Computed values

- Ca2IrNi4Sb3 (space group C222): PBEsol electronic DOS in a window of about ±0.4 eV centered on the Fermi energy 0.832 states/eV per atom
- Ti5Te4 (space group I4/m), Li incorporated on the Ti sublattice (Li_{Ti}) (7-fold site), site fraction 1/15: PET-OMat-S (machine-learned potential) substitution energy E_sub 0.1 eV
- Co7Ge (space group Pmm2), neutral vacant Co site (Va_{Co}) (site 1 of 5), 32-atom supercell, Ge-rich conditions: SOGGA (remark: doubtful: it includes the strain energy of another functional's geometry) defect formation energy 2.3 eV
- Sc2CoAs (space group Amm2): PBEsol average volume per atom 17 Å³ per atom
- VW (space group Fd-3m), neutral vanadium-on-W antisite, 32-atom supercell, V-rich conditions: r²SCAN+SOC (remark: doubtful: it includes the strain energy of another functional's geometry) defect formation energy 0.1 eV
- Ir2NiO6(001) (space group P42/mnm), 13.9 Å thick film: LDA (remark: doubtful: it includes the strain energy of another functional's geometry) E_surf 3.7 J/m²
- WRh8 (space group I4/mmm): MACE-MPA-0 (machine-learned potential) elastic constant C44 185.7 GPa, Poisson's ratio (Voigt–Reuss–Hill average) 0.275, longitudinal wave velocity of the polycrystalline aggregate 6.101 km/s, aggregate shear-wave velocity VS 3.397 km/s, Debye temperature derived from elastic moduli 463.0 K
- CaGa2O4 (space group Fd-3m): r2SCAN unit-cell edge length a 8.688 Å